First-principles data

Formula	Case	Functional	Remark	Result
reaction Ru(EtCp)2* + H* → Ru(EtCp)* + EtCpH* on Ru(10-11)	EtCpH: 1-ethylcyclopentadiene	optB88-vdW//rev-vdW-DF2	this method puts whole depositions too far uphill	reaction energy (each species adsorbed separately) -2.34 eV
C96H54 model of a-C:H at 36 at% H	reaction C-C + HBr → C-Br + H-C of one molecule with one C-C bond, at one 1.58 Å bond picked for a low transition state, with the attacked C bonded to 1 H and 2 C, and the leaving C to 4 C at angles of 91°, 113° and 133° to the bond	r²SCAN on r²SCAN+rVV10 geometries	the same calculation in r2SCAN+rVV10 missed its lab check on reaction energies; the glass is a bond-switching model; the search may have missed a lower form	reaction energy (from the free gas and the empty glass, negative if favourable) -0.67 eV
Si(111), with one F on each top Si atom	etch step (*Si)SiF3 + Cl(g) → *Si• + SiClF3(g) (Cl• breaking the last Si-Si back bond; once the site has reacted with 2 F2), 1.15 nm² cell	HSE06-D3(BJ)//r²SCAN+rVV10	not checked against measurements; an adsorbed atom starts beneath the surface; its electronic state is in doubt; without the halogen atom's spin-orbit coupling	reaction energy (from the separated reactants to the adsorbed products, before desorption) -3.20 eV
dissociation step *CHCHO → *HCO + *CH on the (100) facet of Rh	-	rev-vdW-DF2	not checked against measurements	reaction energy (each species adsorbed separately) -0.69 eV
the reaction Ni(tmeda)Cl2* → NiCl2* + tmeda* on Ni/Si-terminated NiSi(010) (axes b < a < c)	tmeda: tetramethylethylenediamine	r²SCAN+rVV10//rev-vdW-DF2	this method puts whole depositions too far uphill; may be bound too weakly, as this method favours another spin	reaction energy (each species adsorbed separately) -0.53 eV
SiHCl3* dissociation to SiHCl2* + Cl* on the Ru/Si termination of CsCl-type RuSi(110), Cl-precovered at 7.2 nm⁻²	0.97 nm² cell	rev-vdW-DF2	not checked against measurements; the layer rearranges into a higher form than its reference, and a lower one may exist; an adsorbed state may be short-lived	reaction energy (each species adsorbed separately) 0.28 eV
CH3CH2CH2CH3* → CH3CH2CH2CH2* + H*, Al/Cu-terminated θ-CuAl2(101)	-	RPBE//rev-vdW-DF2	not checked against measurements	reaction energy (each species adsorbed separately) 0.43 eV
β-Si3N4(0001) with 6.0 NH2 and 6.0 NH per nm²	reaction N-TaCl4* + N2H4 → N-TaCl3(NHNH2)* + HCl (co-reactant's ligand exchange; following N-H* + TaCl5 → N-TaCl4* + HCl; the grafted Ta is bonded to one N of the surface; one surface proton has also moved), 1.50 nm² cell	r²SCAN+rVV10	not checked against measurements; other bonds change too	reaction energy (from the separated reactants to the separated products) 1.12 eV; reaction energy (from the separated reactants to the adsorbed products, before desorption) 0.14 eV; desorption energy of the gaseous product 0.98 eV
bond-breaking step that turns adsorbed CH3CH(CH3)NCCH3 into adsorbed CH3CH(CH2)NCCH3 plus hydrogen adatom on Co/Si-terminated CoSi2(110)	-	rev-vdW-DF2	not checked against measurements	reaction energy (each species adsorbed separately) 0.25 eV
reaction Al(dmap)(CH3)* → Al(CH3)* + dmap* on Al/Cu-terminated η2-CuAl(001) (axes b < c < a)	dmap: 1-dimethylamino-2-propoxide	rev-vdW-DF2	this method puts whole depositions too far uphill	reaction energy (each species adsorbed separately) 0.34 eV
the reaction AlH(CH3)2F* + RuF4* → Ru(CH3)F4* + AlH(CH3)F* on Al/Ru-terminated RuAl(110)	-	r²SCAN+rVV10//rev-vdW-DF2	this method puts whole depositions too far uphill; the energy of spin polarization is rev-vdW-DF2's; the slab's lower magnetic state isn't used	reaction energy (each species adsorbed separately) -0.47 eV
reaction Cu(hfac)(vtms)* → Cu(CF3C(O)CC(CF3)O)(vtms)* + H* on Cu(111)	hfac: hexafluoroacetylacetonate, vtms: vinyltrimethylsilane, SiC5H12	optB88-vdW//rev-vdW-DF2	this method puts whole depositions too far uphill	reaction energy (each species adsorbed separately) 0.61 eV